{"compound": "m-ZrO2 (-111) slab in vacuum (P21/c, 5 cation layers)", "system": "adsorbate density 3 H2O/44 Å² on each face", "method": "r2SCAN+rVV10", "remark": "not checked against measurements", "effective coordination number (ECoN) of cation layer 1, counted from the surface (average of the two surfaces)": 6.7, "effective coordination number (ECoN) of cation layer 2, counted from the surface (average of the two surfaces)": 6.7, "effective coordination number (ECoN) of cation layer 3, counted from the surface (average of the two surfaces)": 6.7}
{"compound": "layered hexagonal (held flat) AlN with La on 16.7% of the cation sites", "system": "clamped to the wurtzite phase's (0001) plane at +3% biaxial strain, one quasi-random Al40La8N48 cell", "method": "r²SCAN", "remark": "not checked against measurements", "ΔE vs. wurtzite film [meV per formula unit]": 301.1}
{"compound": "the gas-phase dissociative electron attachment e⁻ + BH2Me → BH2⁻ + CH3", "method": "PBE0-D3(BJ)//ωB97X-D3(BJ)", "remark": "not checked against measurements; a ground state's spin is unsure", "thermochemical threshold at 0 K [eV]": 4.02}
{"compound": "reaction cyclo[CH2CH2CHCHCH]* → CpH* + H* on Si-terminated HfSi(210) (axes b < c < a)", "method": "optB88-vdW//rev-vdW-DF2", "remark": "the same calculation in rev-vdW-DF2 missed its lab check", "activation energy from the adsorbed reactant [eV]": 0.60}
{"compound": "fcc Rh(111) / one sheet of graphene / fcc Rh(111) junction", "system": "listed from the bottom up, matched at 13:16:13 surface cells, strained by up to 0.8%, each crystal's close-packed rows turned from the last one's by 14° then 14°, the two leads aligned, taking the sheet's zigzag rows", "method": "rev-vdW-DF2", "remark": "the same calculation in r2SCAN missed its lab check; an idealized interface; a layer is distorted or partly rebuilt", "work of adhesion (between the graphene and the upper Rh) [J/m²]": 1.23}
{"compound": "wurtzite ZnO with uncompensated vacancies on 4.17% of the O sites", "system": "stress-free, Zn48O46 cell", "method": "r²SCAN", "remark": "not checked against measurements", "k_t² [%]": 7.3}
{"compound": "pristine (111) facet of Ag", "system": "ordered monolayer of the carboxylic acid C13H26O2 (R-COOH → RCOO* + ½ H2, R = dodecyl)", "method": "r2SCAN+rVV10 on rev-vdW-DF2 geometries", "remark": "not checked against measurements; a small difference, which magnifies errors", "incremental reaction energy per added molecule (3.97 → 4.63 nm⁻², negative if exothermic) [eV]": -1.3, "incremental reaction energy per added molecule (4.63 → 5.56 nm⁻², negative if exothermic) [eV]": -1.9}
{"compound": "a-HfO2 with an OH site density of 6.7 sites/nm²", "system": "reaction OH* + tBuCOOH → O2CtBu* + H2O (tBuCOOH = pivalic acid), lateral cell area: 1.19 nm²", "method": "ωB97M-V//r2SCAN+rVV10", "remark": "not checked against measurements; one patch of a glass that a learned potential made; other bonds change too", "reaction energy to the adsorbed products, relative to the separated reactants [eV]": -1.74, "overall reaction energy, separated reactants to separated products [eV]": -0.65, "desorption energy of the gaseous by-product [eV]": 1.09}